First-principles data

Compound & Space group & System & measured & Method & Result \\
\hline
TaCoNi2 & I4/mmm & (112) surface & - & the study of adsorption in BEEF-vdW (on RPBE's structures) & σ_BEEF-vdW(ΔE_ads(H)) 0.08 eV; σ_BEEF-vdW(ΔE_ads(N)) 0.22 eV; BEEF-vdW ensemble uncertainty in the adsorption energy difference between H and N 0.20 eV \\
rhombohedral Lu2Y2ScGe3 & R-3m, rhombohedral & - & - & r2SCAN & shear modulus 62 GPa; Young's modulus E 147 GPa \\
orthorhombic Fe2Co6Al17Ge3 & Amm2, orthorhombic & - & - & r2SCAN & ΔE_f -0.30 eV atom⁻¹ \\
cubic Mg2Ni21B6 & Fm-3m, cubic & - & - & r2SCAN & mean atomic volume 9.8 Å³/atom \\
orthorhombic PdGa2Ir3O12 & Cmmm, orthorhombic & - & - & r2SCAN & ΔE_f -1.14 eV atom⁻¹ \\
tetragonal TiCoGa5 & P4/mmm, tetragonal & - & - & r2SCAN & shear modulus 59 GPa; Young's modulus E 153 GPa \\
rock-salt ThN & - & non-spin-polarized & ThN (NaCl type, Fm-3m): formation enthalpy -389 kJ/mol & r2SCAN & ΔE_f -1.73 eV atom⁻¹ \\
monoclinic ordered AgInTe0.5S1.5 & C2, monoclinic & - & - & r2SCAN+rVV10 & compression modulus 55 GPa \\
monoclinic K3HgInTeS3 (110) surface & P21/c, monoclinic & - & - & r2SCAN & surface formation energy 0.21 J m-2 \\
tetragonal TiWFe4Al2 & P4/mmm, tetragonal & - & - & r2SCAN, harmonic & lowest zone-centre optical mode frequency calculated with r2SCAN (negative if imaginary) 174 cm-1; highest zone-centre mode frequency from r²SCAN, neglecting LO–TO splitting 414 cm-1; minimum r2SCAN phonon frequency at cell-doubling zone-boundary points (negative if imaginary) 100 cm-1; phonon ω_min (r2SCAN, negative if imaginary, else 0) 0 cm-1; highest r2SCAN phonon frequency 435 cm-1; avg. phonon freq. (DFT, r2SCAN) 274 cm-1 \\
tetragonal RbGaTe2 & I-42d, tetragonal & - & - & PBEsol & magnetic moment 0.00 μ_B/atom \\
trigonal Ca14Ac7P6NI28 & P3, trigonal & gap: HSE06, wavelength: 589, thickness: 500 & - & r2SCAN with independent particles and HSE06's gap, at 589 nm & refractive index at 589 nm (for photon energies below the direct gap) 2.22; refractive-index anisotropy Δn at 589 nm (when below the direct energy gap) 0.108 \\
tetragonal ordered Mg0.8Cd0.2O & I4/m, tetragonal & - & - & HSE06 & computed minimum direct energy gap 4.91 eV; computed band gap in the presence of spin-orbit coupling 3.99 eV \\
tetragonal Pb2ZnSi2O7 & P-421m, tetragonal & - & - & DD-r2SCANH with spin-orbit coupling & offset of the lowest direct gap above the band gap computed with DD-r²SCANH 0.00 eV \\
rhombohedral CaY2Te4 & R-3m, rhombohedral & - & - & G0W0@r2SCAN (with r2SCAN's spin-orbit coupling added) & computed direct QP gap (G₀W₀+SOC) 2.75 eV; computed offset of the smallest direct gap above the band gap in G0W0 with SOC 0.71 eV \\
hexagonal Cu2SiO3 & P63/mmc, hexagonal & - & - & HSE06 & ΔE_f -1.65 eV atom⁻¹ \\